Simulation summary

formula  system  method  remark  result
a-InGaZnO4 obtained at a quenching rate of 270 K ps⁻¹  In atom (neighbours O at 2.09, 2.13, 2.17, 2.32 and 2.44 Å; H at 1.79 Å; nearest metal Ga at 2.98 Å; 1.79 Å from the defect) at an O vacancy holding one H (charge 0; as H on metal; the missing O was bonded to 2 In and 1 Ga; nearest metals Ga at 1.9 Å, In at 2.3 Å, Zn at 2.7 Å, In at 2.7 Å and In at 3.6 Å)  LAK on r2SCAN geometries  not checked against measurements; a learned potential made the glass; it may ionize in a larger cell; the isotropic part lacks core polarization; this form is never the stable one in HSE06  ¹¹⁵In isotropic hyperfine coupling constant 56.0 MHz; principal hyperfine parameter A_ii of ¹¹⁵In (smallest in magnitude) 48.5 MHz; principal ¹¹⁵In hyperfine coupling constant of intermediate magnitude 50.9 MHz; ¹¹⁵In hyperfine coupling tensor principal component (largest in magnitude) 68.7 MHz
In-Zn-O in the amorphous phase (In:Zn at. ratio 2:1)  In atom (neighbours O at 1.99, 2.07 and 2.10 Å; nearest metal In at 2.99 Å; 2.8 Å from the defect) at an O vacancy holding one H (charge 0; as H on metal; the missing O was bonded to 3 In; nearest metals In at 2.1 Å, In at 2.2 Å, In at 2.8 Å, In at 2.9 Å and In at 3.5 Å)  HSE06 on r2SCAN geometries  not checked against measurements; a learned potential made the glass; the structure isn't a minimum in HSE06; this method's Ga and In couplings were 30 to 70% too small in two measured radicals; the isotropic part lacks core polarization; this form is never the stable one in HSE06  ¹¹⁵In isotropic hyperfine coupling constant 1741 MHz; principal hyperfine parameter A_ii of ¹¹⁵In (smallest in magnitude) 1667 MHz; principal ¹¹⁵In hyperfine coupling constant of intermediate magnitude 1673 MHz; ¹¹⁵In hyperfine coupling tensor principal component (largest in magnitude) 1884 MHz
amorphous In-Ga-Zn-O (In:Ga:Zn = 2:3:1)  In atom (neighbours O at 1.99, 2.09, 2.13, 2.32 and 2.36 Å; nearest metal Zn at 3.10 Å; 4.96 Å from the defect) at an O vacancy with one H 2.3 Å away (charge 0; as H on metal; the missing O was bonded to 2 Ga and 1 Zn; the metals nearest to the vacant site are Ga at 1.6 Å, Zn at 2.6 Å, Ga at 2.9 Å, Zn at 3.4 Å and Ga at 3.4 Å)  r2SCAN meta-GGA  not checked against measurements; a learned potential made the glass; this method's Ga and In couplings were 30 to 70% too small in two measured radicals; the isotropic part lacks core polarization; this form is never the stable one in HSE06  ¹¹⁵In isotropic hyperfine coupling constant 27.5 MHz; principal hyperfine parameter A_ii of ¹¹⁵In (smallest in magnitude) 27.2 MHz; principal ¹¹⁵In hyperfine coupling constant of intermediate magnitude 27.5 MHz; ¹¹⁵In hyperfine coupling tensor principal component (largest in magnitude) 27.8 MHz
amorphous In-Ga-Zn-O (In:Ga:Zn = 10:1:1)  metal with the most spin at an O vacancy holding one H (charge 0; with one electron trapped on metals)  r2SCAN meta-GGA  not checked against measurements; a learned potential made the glass; this method's Ga and In couplings were 30 to 70% too small in two measured radicals; the isotropic part lacks core polarization; such forms are almost never the stable ones; most sites may ionize in a larger cell; some sites have a separate and much higher structure than the next lower charge's  a_iso(¹¹⁵In), mean of 6 In sites 4519 MHz; isotropic ¹¹⁵In HFCC (minimum over 6 sites with In as that atom) 1779 MHz; isotropic part of the ¹¹⁵In hyperfine tensor (highest across 6 sites where the atom concerned is In) 6703 MHz; 1σ of the ¹¹⁵In Fermi-contact hyperfine coupling across 6 sites where that is In 1892 MHz
In-Ga-O in the amorphous phase (In:Ga at. ratio 1:2)  In atom (neighbours O at 2.05, 2.10, 2.12, 2.19 and 2.28 Å; nearest metal Ga at 3.05 Å; 2.29 Å from the defect) at an O vacancy with one H 3.7 Å away (charge 0; as H on metal; the missing O was bonded to 3 Ga; the metals nearest to the vacant site are Ga at 1.7 Å, In at 2.2 Å, In at 2.3 Å, In at 3.0 Å and Ga at 3.4 Å)  LAK on r2SCAN geometries  not checked against measurements; a learned potential made the glass; the isotropic part lacks core polarization; this form is never the stable one in HSE06  ¹¹⁵In isotropic hyperfine coupling constant 130 MHz; principal hyperfine parameter A_ii of ¹¹⁵In (smallest in magnitude) 120 MHz; principal ¹¹⁵In hyperfine coupling constant of intermediate magnitude 122 MHz; ¹¹⁵In hyperfine coupling tensor principal component (largest in magnitude) 149 MHz